First-principles data

At the PET-OMat-S (machine-learned potential) level, MgNi2AuN (P4/mmm) shows a Hill shear modulus of 52.32 GPa, an isotropic Young's modulus in the Voigt–Reuss–Hill (VRH) scheme of 140.3 GPa, an elastic stiffness c11 of 240.2 GPa, an elastic stiffness c12 of 147.7 GPa, an elastic stiffness c13 of 83.16 GPa and an elastic stiffness c33 of 226.3 GPa. According to PET-OMAD-S (machine-learned potential), trigonal Lu3Ag2Al (P-3m1) has a Hill shear modulus of 30.57 GPa, an isotropic Young's modulus in the Voigt–Reuss–Hill (VRH) scheme of 80.95 GPa, an elastic stiffness c11 of 125.1 GPa, an elastic stiffness c12 of 59.66 GPa, an elastic stiffness c13 of 46.17 GPa and an elastic stiffness c33 of 136.3 GPa. At the MACE-MPA-0 (machine-learned potential) level, MgInGa4S8 (F-43m) shows a Hill shear modulus of 24.37 GPa, an isotropic Young's modulus in the Voigt–Reuss–Hill (VRH) scheme of 65.90 GPa, an elastic stiffness c11 of 88.33 GPa, an elastic stiffness c12 of 66.97 GPa, an elastic stiffness c44 of 41.92 GPa and a Poisson's ratio (Voigt–Reuss–Hill average) of 0.352. According to PET-MAD-S 1.6+D3(BJ) (machine-learned potential), MgCdZn2Te4 (I-42m) has a Hill shear modulus of 18.16 GPa, an isotropic Young's modulus in the Voigt–Reuss–Hill (VRH) scheme of 47.84 GPa, an elastic stiffness c11 of 57.44 GPa, an elastic stiffness c12 of 35.73 GPa, an elastic stiffness c13 of 36.23 GPa and an elastic stiffness c33 of 62.02 GPa. At the PET-OMat-S (machine-learned potential) level, orthorhombic Cd2HgS2Te (Imm2) shows a Hill shear modulus of 14.74 GPa, an isotropic Young's modulus in the Voigt–Reuss–Hill (VRH) scheme of 39.84 GPa, a Poisson's ratio (Voigt–Reuss–Hill average) of 0.352, a polycrystalline longitudinal elastic wave velocity v_l of 3.335 km s⁻¹, a polycrystalline transverse sound velocity of 1.595 km s⁻¹ and a Θ_D (elastic) of 172.9 K. According to MACE-MPA-0+D3(BJ) (machine-learned potential), Sc2SiGeTe6 (R3) has a Hill shear modulus of 18.38 GPa, an isotropic Young's modulus in the Voigt–Reuss–Hill (VRH) scheme of 45.46 GPa, an elastic stiffness c11 of 72.45 GPa, an elastic stiffness c12 of 19.00 GPa, an elastic stiffness c13 of 10.73 GPa and an elastic stiffness c33 of 43.33 GPa. At the PET-OMat-S (machine-learned potential) level, rhombohedral CoAu3 (R-3m) shows a Hill shear modulus of 17.51 GPa, an isotropic Young's modulus in the Voigt–Reuss–Hill (VRH) scheme of 50.34 GPa, an elastic stiffness c11 of 171.1 GPa, an elastic stiffness c12 of 130.2 GPa, an elastic stiffness c13 of 110.2 GPa and an elastic stiffness c33 of 163.3 GPa. At the PET-OMat-S (machine-learned potential) level, CaAl2Se4 (I-4) shows a Hill shear modulus of 8.66 GPa, an isotropic Young's modulus in the Voigt–Reuss–Hill (VRH) scheme of 22.84 GPa, an elastic stiffness c11 of 57.36 GPa, an elastic stiffness c12 of 17.51 GPa, an elastic stiffness c13 of 19.55 GPa and an elastic stiffness c33 of 15.87 GPa. According to GGA-PBEsol, tetragonal Ca3PtO4 (I4/mmm) has a Hill shear modulus of 35.57 GPa, an isotropic Young's modulus in the Voigt–Reuss–Hill (VRH) scheme of 96.99 GPa, an elastic stiffness c11 of 323.2 GPa, an elastic stiffness c12 of 153.9 GPa and an elastic stiffness c13 of 13.04 GPa. At the SevenNet-0 (machine-learned potential) level, hexagonal CaAlAsO (P6_3mc) shows a Hill shear modulus of 30.29 GPa, an isotropic Young's modulus in the Voigt–Reuss–Hill (VRH) scheme of 76.70 GPa, an elastic stiffness c11 of 97.45 GPa, an elastic stiffness c12 of 34.75 GPa, an elastic stiffness c13 of 32.80 GPa and an elastic stiffness c33 of 96.34 GPa. At the PET-OMat-S (machine-learned potential) level, tetragonal Y4Ti4Ga3Ge (I4mm) shows a Hill shear modulus of 36.93 GPa, an isotropic Young's modulus in the Voigt–Reuss–Hill (VRH) scheme of 94.73 GPa, an elastic stiffness c11 of 147.5 GPa, an elastic stiffness c12 of 31.28 GPa, an elastic stiffness c13 of 44.48 GPa and an elastic stiffness c33 of 119.4 GPa. According to PET-OMAD-S (machine-learned potential), In4SbAs3 (Pm-3m) has a Hill shear modulus of 20.68 GPa, an isotropic Young's modulus in the Voigt–Reuss–Hill (VRH) scheme of 55.47 GPa, a frequency of the highest optical mode at Γ in the computed cell of 171.6 cm-1, an E_mix (ref. InAs and InSb, both Fm-3m) of 30.34 meV atom⁻¹ and a Poisson's ratio (Voigt–Reuss–Hill average) of 0.341. At the Stillinger-Weber (force field) level, CdHg2ZnS4 (Cm) shows a Hill shear modulus of 26.56 GPa, an isotropic Young's modulus in the Voigt–Reuss–Hill (VRH) scheme of 70.43 GPa, a frequency of the highest optical mode at Γ in the computed cell of 423.0 cm-1, a Poisson's ratio (Voigt–Reuss–Hill average) of 0.326, a polycrystalline longitudinal elastic wave velocity v_l of 4.067 km s⁻¹ and a polycrystalline transverse sound velocity of 2.067 km s⁻¹. At the PET-MAD-S 1.6+D3(BJ) (machine-learned potential) level, monoclinic Ba6S5 (C2/m) shows a Hill shear modulus of 22.73 GPa, an isotropic Young's modulus in the Voigt–Reuss–Hill (VRH) scheme of 57.53 GPa, a Poisson's ratio (Voigt–Reuss–Hill average) of 0.265, a polycrystalline longitudinal elastic wave velocity v_l of 4.097 km s⁻¹, a polycrystalline transverse sound velocity of 2.316 km s⁻¹ and a Θ_D (elastic) of 234.3 K. At the GGA-PBEsol level, monoclinic Si2C3 (C2/m) shows a Hill shear modulus of 145.2 GPa, an isotropic Young's modulus in the Voigt–Reuss–Hill (VRH) scheme of 354.5 GPa, a Poisson's ratio (Voigt–Reuss–Hill average) of 0.220, a H_V (empirical estimate) of 21.93 GPa and a polycrystalline longitudinal elastic wave velocity v_l of 11.41 km s⁻¹. At the GGA-PBEsol level, rhombohedral CdIn2PbO6 (R3) shows a Hill shear modulus of 50.99 GPa, an isotropic Young's modulus in the Voigt–Reuss–Hill (VRH) scheme of 137.0 GPa, an elastic stiffness c11 of 247.0 GPa, an elastic stiffness c12 of 139.0 GPa and an elastic stiffness c13 of 99.56 GPa. At the MACE-MPA-0 (machine-learned potential) level, ScHfRuPt (F-43m) shows a Hill shear modulus of 45.77 GPa, an isotropic Young's modulus in the Voigt–Reuss–Hill (VRH) scheme of 126.1 GPa, an elastic stiffness c11 of 210.3 GPa, an elastic stiffness c12 of 152.3 GPa, an elastic stiffness c44 of 62.16 GPa and a Poisson's ratio (Voigt–Reuss–Hill average) of 0.378. According to PET-OMat-S (machine-learned potential), tetragonal CaSc2Ru (P4/mmm) has a Hill shear modulus of 26.38 GPa, an isotropic Young's modulus in the Voigt–Reuss–Hill (VRH) scheme of 68.09 GPa, an elastic stiffness c11 of 136.5 GPa, an elastic stiffness c12 of 18.81 GPa, an elastic stiffness c13 of 33.26 GPa and an elastic stiffness c33 of 65.30 GPa. According to GGA-PBEsol, orthorhombic RbKGaF5 (Pmmm) has a Hill shear modulus of 12.42 GPa, an isotropic Young's modulus in the Voigt–Reuss–Hill (VRH) scheme of 32.03 GPa, a Poisson's ratio (Voigt–Reuss–Hill average) of 0.289, a polycrystalline longitudinal elastic wave velocity v_l of 3.528 km s⁻¹ and a polycrystalline transverse sound velocity of 1.922 km s⁻¹. According to MACE-MPA-0+D3(BJ) (machine-learned potential), rhombohedral In2Ga5As7 (R3m) has a Hill shear modulus of 27.80 GPa, an isotropic Young's modulus in the Voigt–Reuss–Hill (VRH) scheme of 72.94 GPa, an elastic stiffness c11 of 109.3 GPa, an elastic stiffness c12 of 44.44 GPa, an elastic stiffness c13 of 37.76 GPa and an elastic stiffness c33 of 123.5 GPa. According to HSE12s, CsRb4Cl5 (Immm) has a Hill shear modulus of 7.84 GPa, an isotropic Young's modulus in the Voigt–Reuss–Hill (VRH) scheme of 20.02 GPa, a frequency of the highest optical mode at Γ in the computed cell of 149.4 cm-1, a Poisson's ratio (Voigt–Reuss–Hill average) of 0.278, a polycrystalline longitudinal elastic wave velocity v_l of 2.983 km s⁻¹ and a polycrystalline transverse sound velocity of 1.655 km s⁻¹. According to PET-OMat-S (machine-learned potential), Ba2SrNiO4 (C2/c) has a Hill shear modulus of 31.50 GPa, an isotropic Young's modulus in the Voigt–Reuss–Hill (VRH) scheme of 82.55 GPa, a frequency of the highest optical mode at Γ in the computed cell of 585.2 cm-1, an E_mix (ref. Ba3NiO4 and Sr3NiO4, both R-3c) of 18.89 meV atom⁻¹, a Poisson's ratio (Voigt–Reuss–Hill average) of 0.310 and a polycrystalline longitudinal elastic wave velocity v_l of 4.546 km s⁻¹. At the SevenNet-l3i5 (machine-learned potential) level, monoclinic Al2Ge2O7 (C2/m) shows a Hill shear modulus of 64.62 GPa, an isotropic Young's modulus in the Voigt–Reuss–Hill (VRH) scheme of 170.8 GPa, a Poisson's ratio (Voigt–Reuss–Hill average) of 0.322, a polycrystalline longitudinal elastic wave velocity v_l of 7.601 km s⁻¹, a polycrystalline transverse sound velocity of 3.899 km s⁻¹ and a Θ_D (elastic) of 583.7 K. According to MACE-MPA-0 (machine-learned potential), tetragonal Ba2Sr2As2O (I4/mmm) has a Hill shear modulus of 26.68 GPa, an isotropic Young's modulus in the Voigt–Reuss–Hill (VRH) scheme of 65.45 GPa, an elastic stiffness c11 of 87.84 GPa, an elastic stiffness c12 of 23.55 GPa, an elastic stiffness c13 of 18.43 GPa and an elastic stiffness c33 of 66.65 GPa. At the PET-OMAD-S (machine-learned potential) level, TiNb2RuN4 (Pmm2) (remark: doubtful: the cell is unstable against strain in DFT) shows a Hill shear modulus of 117.5 GPa, an isotropic Young's modulus in the Voigt–Reuss–Hill (VRH) scheme of 306.8 GPa, a Poisson's ratio (Voigt–Reuss–Hill average) of 0.305, a polycrystalline longitudinal elastic wave velocity v_l of 7.429 km s⁻¹, a polycrystalline transverse sound velocity of 3.932 km s⁻¹ and a Θ_D (elastic) of 594.3 K. At the SevenNet-0 (machine-learned potential) level, SrCaO2 (Pnma) shows a Hill shear modulus of 29.54 GPa, an isotropic Young's modulus in the Voigt–Reuss–Hill (VRH) scheme of 78.87 GPa, a Poisson's ratio (Voigt–Reuss–Hill average) of 0.335, a polycrystalline longitudinal elastic wave velocity v_l of 5.412 km s⁻¹, a polycrystalline transverse sound velocity of 2.696 km s⁻¹ and a Θ_D (elastic) of 355.1 K. According to PET-OMAD-S (machine-learned potential), La3Bi2Se (Immm) has a Hill shear modulus of 18.13 GPa, an isotropic Young's modulus in the Voigt–Reuss–Hill (VRH) scheme of 48.66 GPa, a Poisson's ratio (Voigt–Reuss–Hill average) of 0.342, a polycrystalline longitudinal elastic wave velocity v_l of 3.132 km s⁻¹, a polycrystalline transverse sound velocity of 1.534 km s⁻¹ and a Θ_D (elastic) of 160.2 K. At the HSE level, tetragonal TaRu3Ga2 (P4/mmm) shows a Hill shear modulus of 124.2 GPa, an isotropic Young's modulus in the Voigt–Reuss–Hill (VRH) scheme of 318.6 GPa, an elastic stiffness c11 of 445.8 GPa, an elastic stiffness c12 of 152.6 GPa, an elastic stiffness c13 of 147.6 GPa and an elastic stiffness c33 of 412.4 GPa. At the Stillinger-Weber (force field) level, Cd4ZnSeTe4 (R3m) shows a Hill shear modulus of 21.68 GPa, an isotropic Young's modulus in the Voigt–Reuss–Hill (VRH) scheme of 56.38 GPa, an elastic stiffness c11 of 80.64 GPa, an elastic stiffness c12 of 33.38 GPa, an elastic stiffness c13 of 29.30 GPa and an elastic stiffness c33 of 78.34 GPa. At the PET-OMat-S (machine-learned potential) level, hexagonal WNb2C2Si (P6_3/mmc) shows a Hill shear modulus of 110.0 GPa, an isotropic Young's modulus in the Voigt–Reuss–Hill (VRH) scheme of 284.3 GPa, an elastic stiffness c11 of 352.9 GPa, an elastic stiffness c12 of 144.2 GPa, an elastic stiffness c13 of 187.0 GPa and an elastic stiffness c33 of 311.6 GPa. At the GFN1-xTB (tight binding) level, orthorhombic Ti2N (dititanium nitride) (Cmcm) (remark: doubtful: it relaxed to a cell whose proportions differ from the given one's by over 8%) shows a Hill shear modulus of 73.08 GPa, an isotropic Young's modulus in the Voigt–Reuss–Hill (VRH) scheme of 194.9 GPa, a Poisson's ratio (Voigt–Reuss–Hill average) of 0.333, a polycrystalline longitudinal elastic wave velocity v_l of 7.646 km s⁻¹, a polycrystalline transverse sound velocity of 3.823 km s⁻¹ and a Θ_D (elastic) of 555.5 K. At the PET-MAD-S 1.6 (machine-learned potential) level, KNaO6At2 (R3) shows a Hill shear modulus of 18.67 GPa, an isotropic Young's modulus in the Voigt–Reuss–Hill (VRH) scheme of 49.19 GPa, a frequency of the highest optical mode at Γ in the computed cell of 647.7 cm-1, an E_mix (ref. KO3At and NaO3At, both R3c) of 5.542 meV atom⁻¹, a Poisson's ratio (Voigt–Reuss–Hill average) of 0.317 and a polycrystalline longitudinal elastic wave velocity v_l of 3.470 km s⁻¹.